Simulation summary

amorphous In-Ga-Zn-O (In:Ga:Zn = 3:2:1), Zn atom (bonded to 5 O and 1 H; to 5 O without the defect; 1.82 Å from the defect) at interstitial H (charge -1; as H on metal; nearest metals Zn at 1.7 Å, Zn at 1.8 Å, Ga at 3.1 Å, Zn at 3.1 Å and Ga at 3.2 Å) / r2SCAN (remark: such values missed their lab check; a learned potential made the glass; usually not the lowest form at this charge) / quadrupole coupling C_Q of ⁶⁷Zn: 5.1 MHz / field-gradient asymmetry η: 0.18
amorphous In-Ga-Zn-O (In:Ga:Zn = 5:1:6), Zn atom (bonded to 4 O; 3.70 Å from the defect) at an O vacancy (charge +2; the missing O was bonded to 2 In and 1 Ga; nearest metals Ga at 1.8 Å, In at 2.4 Å, In at 2.6 Å, Zn at 3.2 Å and In at 3.5 Å) / HSE06 on r2SCAN geometries (remark: such values missed their lab check; a learned potential made the glass) / quadrupole coupling C_Q of ⁶⁷Zn: 20.3 MHz
amorphous oxide of Ga and Zn in the atomic ratio 1:1, Zn atom (neighbours O at 1.95, 2.09, 2.14 and 2.46 Å; H at 1.67 Å; nearest metal Zn at 2.88 Å; 1.67 Å from the defect) at an O vacancy holding one H (charge +1; as H on metal; the missing O was bonded to 1 Ga and 2 Zn; nearest metals Zn at 1.7 Å, Zn at 2.0 Å, Ga at 2.9 Å, Ga at 3.0 Å and Ga at 3.4 Å) / HSE06 on r2SCAN geometries (remark: such values missed their lab check; a learned potential made the glass) / quadrupole coupling C_Q of ⁶⁷Zn: 16.2 MHz / field-gradient asymmetry η: 0.84
amorphous In-Ga-Zn oxide (In:Ga:Zn = 1:3:6), Zn atom (bonded to 4 O at 1.91 to 2.01 Å), defect-free, quenched sample 8 / LAK on r2SCAN geometries (remark: such values missed their lab check; a learned potential made the glass; the sign means little, as η is near 1) / quadrupole coupling C_Q of ⁶⁷Zn: -21.5 MHz
amorphous oxide of Ga and Zn in the atomic ratio 2:1, Zn atom (bonded to 4 O; 3.74 Å from the defect) at an O vacancy (charge 0; the missing O was bonded to 2 Ga and 2 Zn; nearest metals Zn at 1.6 Å, Zn at 1.6 Å, Ga at 1.9 Å, Ga at 2.5 Å and Ga at 3.5 Å) / LAK on r2SCAN geometries (remark: such values missed their lab check; a learned potential made the glass) / quadrupole coupling C_Q of ⁶⁷Zn: 13.7 MHz
amorphous In-Zn oxide (In:Zn = 1:2), Zn atom (bonded to 4 O; 3.21 Å from the defect) at an O vacancy (charge +2; the missing O was bonded to 3 Zn; nearest metals Zn at 2.1 Å, Zn at 2.2 Å, Zn at 2.8 Å, Zn at 2.8 Å and Zn at 3.2 Å) / HSE06 on r2SCAN geometries (remark: such values missed their lab check; a learned potential made the glass) / quadrupole coupling C_Q of ⁶⁷Zn: 26.1 MHz
amorphous oxide of In and Zn in the atomic ratio 1:5, Zn atom (bonded to 4 O; 3.70 Å from the defect) (the lower in coupling of 2 such) at an O vacancy with one H 2.3 Å away (charge -1; as H on metal; the missing O was bonded to 1 In and 4 Zn; the metals nearest to the vacant site are Zn at 1.5 Å, Zn at 1.7 Å, Zn at 2.0 Å, Zn at 2.4 Å and In at 2.4 Å) / r2SCAN (remark: such values missed their lab check; a learned potential made the glass; it may ionize in a larger cell; metals trap two of the electrons, and in HSE06 such forms are almost never as stable as charge +1) / quadrupole coupling C_Q of ⁶⁷Zn: -22.1 MHz / field-gradient asymmetry η: 0.15
amorphous oxide of In and Zn in the atomic ratio 1:3, Zn atom (bonded to 4 O; 3.73 Å from the defect) at an O vacancy holding one H (charge -1; as H on metal; the missing O was bonded to 1 In and 3 Zn; nearest metals Zn at 1.9 Å, Zn at 2.1 Å, Zn at 2.1 Å, In at 2.2 Å and Zn at 3.1 Å) / LAK on r2SCAN geometries (remark: such values missed their lab check; a learned potential made the glass; it may ionize in a larger cell; metals trap two of the electrons, and in HSE06 such forms are almost never as stable as charge +1) / quadrupole coupling C_Q of ⁶⁷Zn: 19.0 MHz
amorphous In-Ga-Zn oxide (In:Ga:Zn = 3:1:1), Zn atom (bonded to 4 O at 1.91 to 2.09 Å), defect-free, quenched sample 8 / LAK on r2SCAN geometries (remark: such values missed their lab check; a learned potential made the glass) / quadrupole coupling C_Q of ⁶⁷Zn: 29.8 MHz
amorphous In-Ga-Zn-O (In:Ga:Zn = 2:1:1), Zn atom (bonded to 4 O; 2.92 Å from the defect) at an O vacancy (charge +2; the missing O was bonded to 1 In, 2 Ga and 1 Zn; nearest metals In at 1.9 Å, Ga at 2.2 Å, Zn at 2.2 Å, Ga at 2.3 Å and Zn at 2.9 Å) / HSE06 on r2SCAN geometries (remark: such values missed their lab check; a learned potential made the glass) / quadrupole coupling C_Q of ⁶⁷Zn: 23.3 MHz
amorphous InGaZnO4 (cooled at 270 K/ps), Zn atom (bonded to 4 O; 2.47 Å from the defect) at two interstitial H from a split H2 (charge 0; as one H on metal and a hydroxyl; the metals nearest to either H are Zn at 1.7 Å, In at 2.1 Å, Zn at 2.5 Å, Zn at 2.5 Å and In at 2.7 Å) / LAK on r2SCAN geometries (remark: such values missed their lab check; a learned potential made the glass) / quadrupole coupling C_Q of ⁶⁷Zn: -21.0 MHz
amorphous oxide of Ga and Zn in the atomic ratio 1:5, Zn atom (bonded to 4 O; 3.87 Å from the defect) at interstitial H (charge -1; as a hydroxyl; nearest metals Zn at 2.3 Å, Zn at 2.3 Å, Zn at 2.4 Å, Zn at 2.4 Å and Zn at 2.5 Å) / r2SCAN (remark: such values missed their lab check; a learned potential made the glass; it may ionize in a larger cell; metals trap two of the electrons, and in HSE06 such forms are almost never as stable as charge +1; includes a lasting rearrangement of the glass) / quadrupole coupling C_Q of ⁶⁷Zn: 30.4 MHz / field-gradient asymmetry η: 0.35
amorphous In-Ga-Zn-O (In:Ga:Zn = 2:1:2), Zn atom (bonded to 4 O; 2.80 Å from the defect) at an O vacancy holding one H (charge -1; as H on metal; the missing O was bonded to 1 Ga and 3 Zn; nearest metals Zn at 1.7 Å, Ga at 2.1 Å, Zn at 2.5 Å, Zn at 2.8 Å and In at 2.8 Å) / LAK on r2SCAN geometries (remark: such values missed their lab check; a learned potential made the glass; it may ionize in a larger cell; metals trap two of the electrons, and in HSE06 such forms are almost never as stable as charge +1) / quadrupole coupling C_Q of ⁶⁷Zn: -23.1 MHz
amorphous In-Zn oxide (In:Zn = 1:1), Zn atom (bonded to 4 O at 1.92 to 2.09 Å), defect-free, quenched sample 7 / LAK on r2SCAN geometries (remark: such values missed their lab check; a learned potential made the glass; the sign means little, as η is near 1) / quadrupole coupling C_Q of ⁶⁷Zn: -22.6 MHz
amorphous Ga-Zn oxide (Ga:Zn = 1:2), Zn atom (bonded to 4 O at 1.96 to 2.03 Å), defect-free, quenched sample 4 / r2SCAN with semicore states (remark: such values missed their lab check; a learned potential made the glass) / quadrupole coupling C_Q of ⁶⁷Zn: -13.7 MHz
amorphous In-Ga-Zn-O (In:Ga:Zn = 2:1:3), Zn atom (bonded to 4 O; 3.74 Å from the defect) at interstitial H (charge +1; as a hydroxyl; nearest metals Zn at 2.4 Å, Zn at 2.5 Å, Zn at 2.6 Å, Ga at 2.9 Å and Zn at 3.2 Å) / HSE06 on r2SCAN geometries (remark: such values missed their lab check; a learned potential made the glass; includes a lasting rearrangement of the glass) / quadrupole coupling C_Q of ⁶⁷Zn: -23.6 MHz
amorphous In-Ga-Zn-O (In:Ga:Zn = 2:3:1), Zn atom (bonded to 4 O; 3.28 Å from the defect) at an O vacancy holding one H (charge +1; as H on metal; the missing O was bonded to 2 Ga and 1 Zn; nearest metals Ga at 1.7 Å, Ga at 1.7 Å, Zn at 2.6 Å, Ga at 3.5 Å and Zn at 3.5 Å) / r2SCAN (remark: such values missed their lab check; a learned potential made the glass; includes a lasting rearrangement of the glass) / quadrupole coupling C_Q of ⁶⁷Zn: 14.4 MHz / field-gradient asymmetry η: 0.77
amorphous In-Ga-Zn oxide (In:Ga:Zn = 1:4:1), Zn atom (bonded to 4 O; 3.35 Å from the defect) at an O vacancy with one H 2.5 Å away (charge +1; as H on metal; the missing O was bonded to 3 Ga; the metals nearest to the vacant site are Ga at 1.8 Å, Ga at 2.2 Å, Ga at 2.3 Å, Zn at 2.8 Å and Ga at 3.1 Å) / LAK on r2SCAN geometries (remark: such values missed their lab check; a learned potential made the glass) / quadrupole coupling C_Q of ⁶⁷Zn: -28.1 MHz
amorphous In-Ga-Zn-O (In:Ga:Zn = 1:2:1), Zn atom (bonded to 4 O; to 5 O without the defect; 3.19 Å from the defect) at an O vacancy holding one H (charge +1; as H on metal; the missing O was bonded to 1 In and 2 Ga; nearest metals Ga at 1.6 Å, Ga at 2.8 Å, In at 2.8 Å, In at 2.9 Å and Zn at 3.2 Å) / LAK on r2SCAN geometries (remark: such values missed their lab check; a learned potential made the glass) / quadrupole coupling C_Q of ⁶⁷Zn: 18.2 MHz
amorphous In-Ga-Zn oxide (In:Ga:Zn = 1:1:2), Zn atom (bonded to 4 O at 1.87 to 2.07 Å), defect-free, quenched sample 8 / LAK on r2SCAN geometries (remark: such values missed their lab check; a learned potential made the glass) / quadrupole coupling C_Q of ⁶⁷Zn: -24.8 MHz
amorphous oxide of In and Zn in the atomic ratio 5:1, Zn atom (bonded to 5 O; to 4 O without the defect; 2.65 Å from the defect) at an O vacancy holding one H (charge +1; as H on metal; the missing O was bonded to 2 In and 1 Zn; nearest metals Zn at 1.9 Å, In at 2.2 Å, In at 2.6 Å, Zn at 2.7 Å and In at 3.3 Å) / HSE06 on r2SCAN geometries (remark: such values missed their lab check; a learned potential made the glass; includes a lasting rearrangement of the glass) / quadrupole coupling C_Q of ⁶⁷Zn: -20.5 MHz
amorphous In-Ga-Zn oxide (In:Ga:Zn = 1:1:4), Zn atom (bonded to 4 O; 2.71 Å from the defect) at an O vacancy with one H 4.2 Å away (charge -1; as H on metal; the missing O was bonded to 4 Zn; the metals nearest to the vacant site are Zn at 1.5 Å, Zn at 1.7 Å, In at 2.1 Å, Zn at 2.7 Å and Zn at 3.3 Å) / HSE06 on r2SCAN geometries (remark: such values missed their lab check; a learned potential made the glass; it may ionize in a larger cell; metals trap two of the electrons, and in HSE06 such forms are almost never as stable as charge +1) / quadrupole coupling C_Q of ⁶⁷Zn: 28.3 MHz
amorphous In-Ga-Zn-O (In:Ga:Zn = 5:1:3), Zn atom (bonded to 3 O; 3.88 Å from the defect) at an O vacancy holding one H (charge -1; as H on metal; the missing O was bonded to 2 In, 1 Ga and 1 Zn; nearest metals Ga at 1.8 Å, In at 2.1 Å, In at 2.2 Å, Zn at 2.2 Å and In at 3.5 Å) / r2SCAN (remark: such values missed their lab check; a learned potential made the glass; it may ionize in a larger cell; metals trap two of the electrons, and in HSE06 such forms are almost never as stable as charge +1) / quadrupole coupling C_Q of ⁶⁷Zn: 56.1 MHz / field-gradient asymmetry η: 0.41
amorphous oxide of Ga and Zn in the atomic ratio 5:1, Zn atom (bonded to 4 O; 3.81 Å from the defect) at an O vacancy (charge +2; the missing O was bonded to 3 Ga and 1 Zn; nearest metals Ga at 1.9 Å, Ga at 2.3 Å, Zn at 2.5 Å, Ga at 2.8 Å and Ga at 3.0 Å) / LAK on r2SCAN geometries (remark: such values missed their lab check; a learned potential made the glass; includes a lasting rearrangement of the glass) / quadrupole coupling C_Q of ⁶⁷Zn: -21.0 MHz